Simulation summary

r²SCAN molecular dynamics predicts that the recoil ejection of Cu from the surface of bare Cu(100) slab (θ = 50° from the outward normal, φ random over open azimuths, highest atom Cu with 8 Cu-Cu surface bonds, ER = 8.799 eV, 1.01 nm² cell, T = 0 K, one trajectory) (remark: may be off, as the trajectory didn't conserve energy well) has a kinetic energy of the Cu along the normal (at 128.06 fs) of 0.83 eV and a kinetic energy of the Cu along the normal (at 164.03 fs) of 0.51 eV.